- gas-phase reaction B(nPr)3 → B(nPr)2 + nPr: PBE0-D3(BJ) length of the B-C bond to the dissociating ligand before dissociation 1.575 Å, total Wiberg-Mayer bond order to the leaving ligand 1.01, relaxed force constant of the bond that breaks 352 N/m, Q_Bader(L), L = leaving ligand, reactant geometry -0.66 e, ΔE_elec for dissociation into unrelaxed fragments 470 kJ mol⁻¹
- coincidence interface of tetragonal MoSi2(110) with N-terminated WC-type TaN(0001), commensurate 4:9 interface supercell, rotated 0.1°, TaN strained 2.8%/2.5%: r2SCAN meta-GGA (remark: this method missed its lab check; an idealized interface; the parted face is only metastable) work of separation, with each side retaining its own interfacial atoms 3.42 J m⁻²
- W_Al substitutional defect at the (112) symmetric [1-10]-tilt grain boundary in θ-CuAl2, substitutional at an Al site 1.1 Å from the GB plane, one solute per 0.83 nm²: r2SCAN meta-GGA (remark: not checked against measurements) segregation energy relative to a substitutional site in bulk CuAl2 (negative = favorable segregation) -0.55 eV
- Al2O3 in the amorphous state, reaction Al-O + HF → Al-F + H-O of one molecule with one Al-O bond, one representative bond, d(Al–O) = 1.74 Å, forming ∠Al–O–Al = 114° and 116°, attacked Al bound to 4 O, leaving O to 3 Al: rev-vdW-DF2 on r2SCAN+rVV10 geometries (remark: the same calculation in r2SCAN+rVV10 missed its lab check on reaction energies; a learned potential made the glass; other bonds change too; the search is unsure in glasses with a metal; the molecule splits at another bond first; the attacked bond doesn't fully break) Δ_rE relative to the infinitely separated molecule and glass, negative if exoergic 0.66 eV
- decomposition of adsorbed Mo(PF2)(PF3)2 to adsorbed Mo(PF2)(PF3) and adsorbed PF3 on the Mo(110) surface: rev-vdW-DF2 (remark: further bonds break past the saddle) r(Mo···F) of the scissile bond in the transition structure 2.53 Å, ν_imag of the transition state (magnitude, slab frozen) 35 cm⁻¹, net adsorbate charge at the transition state from Bader analysis -1.19 e, zero-point vibrational energy correction to the forward reaction barrier -0.02 eV
- single Mo atom adsorbed at the B step edge (triangular microfacet) of Rh(111): DFT (PBEsol) (remark: the same calculation in r2SCAN+rVV10 missed its lab check on barriers; the adatom is metastable, as it's lower once it enters or rearranges the surface) E_a for hopping on the upper terrace 0.436 eV, step-edge diffusion barrier (hopping along the step's foot) 0.554 eV, step-descent barrier by hopping, from the upper step edge 0.680 eV, step-edge (Ehrlich–Schwoebel) barrier for interlayer hopping, descent saddle minus terrace saddle 0.805 eV, energy barrier for an adatom at the upper step edge to descend by exchange with a step-edge atom 0.051 eV, ΔE_ES for the exchange mechanism, E_TS(descent) − E_TS(terrace) 0.177 eV
- amorphous In-Ga-Zn oxide (In:Ga:Zn = 3:1:1), In atom (bonded to 5 O at 1.99 to 2.51 Å), defect-free, quenched sample 3: LAK on r2SCAN geometries (remark: such values missed their lab check, which had only other elements; a learned potential made the glass) quadrupole coupling constant C_Q of ¹¹⁵In -392 MHz
- gas-phase reaction HF + Si(OCH3)(OSiH3)3 → Si(OH)(OSiH3)3 + CH3F, second reactant: a molecular model of a methoxy group; surface modeled: silica: PW6B95-D3(BJ)//ωB97X-D3(BJ) (remark: not checked against measurements) enthalpy of reaction at 298 K -3.3 kJ mol⁻¹
- CoSi2 in Fm-3m, fluorite-type structure, in compression along [100], other stresses relaxed: r2SCAN meta-GGA volumetric strain (expansion positive) under 12% compressive strain -3.6 %
- (0001)-oriented β-Si3N4 covered by NH2 and NH species at respective areal densities of 6.0 and 6.0 per nm², etch step (*N)2(*NH)SiCl + HF(g) → (*N)2SiClF···*NH2 (HF adding across the Si-N back bond (to *NH)), lateral cell size: 1.50 nm²: transition-state theory on RPBE//r2SCAN+rVV10 (remark: r2SCAN+rVV10 missed its lab check on barriers) log₁₀ of the barrier-crossing rate (s⁻¹ per free site) from the gas phase at 250 °C and 1 Torr -11.6, log₁₀ of the barrier-crossing rate (s⁻¹ per free site) from the gas phase at 600 °C and 1 Torr -6.0, log₁₀[k(25 °C)/s⁻¹] for reaction from the adsorbed complex -18.9, log₁₀[k(250 °C)/s⁻¹] for reaction from the adsorbed complex -5.5, log₁₀[k(600 °C)/s⁻¹] for reaction from the adsorbed complex 1.7
- H2O adsorbed on GaN(10-10) with one NH2 on each top Ga and one H on each top N, non-dissociative adsorption, θ = 1.01 nm⁻²: r2SCAN+rVV10 sum of the net atomic Bader charges over the adsorbate -0.07 e, adsorption-induced vacuum level shift -0.16 eV
- OH-terminated amorphous HfO2 (6.7 OH nm⁻²), reaction O-[C6H11]* + Hf(NMe2)4 → O-Hf(NMe2)3* + [C6H11]NMe2 (Hf(NMe2)4 = tetrakis(dimethylamido)hafnium) at a full inhibitor layer of 3-hexyne (bound by hexyne + H* → C6H11*; 2.5 per nm²), less one molecule per cell,, A = 1.19 nm², P = 10 Pa: transition-state theory on rev-vdW-DF2//r2SCAN+rVV10 (remark: not checked against measurements; an unconfirmed saddle; one patch of a glass that a learned potential made; the separated products may be too high; with estimated vibrations) log10 of the site-normalised net rate (s⁻¹) at 150 °C, parallel reactions not considered -12.2, log10 of the site-normalised net rate (s⁻¹) at 250 °C, parallel reactions not considered -11.2, log10 of the site-normalised net rate (s⁻¹) at 350 °C, parallel reactions not considered -10.6